CH4N2O (No. 18), at p = 1 GPa by PET-MAD-S 1.6+D3(BJ) (machine-learned potential) => volume 8 Å³/atom